First-principles data

Q: What does ωB97X-D3(BJ) give for the reactant complex of the gas-phase protolysis WOCl4 + (CH3)2NNH2 → WO(CH3N(CH3)NH)Cl3 + HCl (singlet state)?
A: The relative entropy at 298 K and 1 bar (vs. separated reactants) is -173.4 J/(mol K) and the net charge of the first reactant fragment from Hirshfeld population analysis is -0.17 e.

Task: estimate the DFT-r2SCAN result for an O atom (bonded to 1 In and 3 Zn; to 1 In and 2 Zn without the defect; 2.84 Å from the defect) at interstitial H (charge -1; as a hydroxyl; nearest metals Zn at 2.5 Å, Zn at 2.6 Å, In at 2.7 Å, Ga at 3.0 Å and Zn at 3.0 Å) in non-crystalline In–Ga–Zn oxide with [In]:[Ga]:[Zn] = 1:3:6 (remark: not checked against measurements; a learned potential made the glass; it may ionize in a larger cell; metals trap two of the electrons, and in HSE06 such forms are almost never as stable as charge +1; includes a lasting rearrangement of the glass; without the cell's charged background, about 0.2 eV higher per unit of positive charge; with the core hole its sign may differ).
Answer: initial-state contribution to the O 1s binding energy shift from the average over O atoms in the defect-free film -0.68 eV and initial-state contribution to the O 1s binding energy shift, referenced to the same atom with no defect present -0.24 eV